Simulation summary

KSmTe2 (space group No. 166)
functional: DFT-HSE06
highest spin moment of any atom: 5.149 μB

NiC2N2SeS (space group Cm), -1.5% uniaxial strain along [010]
functional: r2SCAN+rVV10
highest spin moment of any atom: 1.462 μB
strain energy: 0.538 meV per atom
axial stress under uniaxial loading (tensile positive): -0.712 GPa